Simulation summary

monoclinic AuV(100) in P2_1/m, No. 11, 8.2 Å slab; LDA; theoretical energy band gap 0.00 eV
tetragonal Ag2Pd9Fe in P4/mmm, No. 123, Au_{Ag} center, 1 out of 4; mBEEF (remark: doubtful: it includes the strain energy of another functional's geometry); substitutional energy -0.27 eV